a free-standing (111) film of 8 cation layers cut from monoclinic (P21/c) Hf0.5Zr0.5O2, Hf and Zr in alternate planes, bare | one-shot HSE06 on r2SCAN+rVV10 orbitals and geometries (remark: this method missed its lab check; the k-mesh can miss a band edge) | ionization energy from the bulk VBM averaged over both surfaces 8.04 eV
isolated HfO2(110) slab of 5 cation layers cleaved from the bulk polar orthorhombic Pmn21 phase, indexed in a 3.4 × 5.1 × 3.8 Å basis, double-sided HF adsorption, 1 per side per 47 Å² cell | one-shot HSE06 on r2SCAN+rVV10 orbitals and geometries (remark: this method missed its lab check; sensitive to the arrangement of H; the k-mesh can miss a band edge) | ionization energy from the bulk VBM averaged over both surfaces 8.44 eV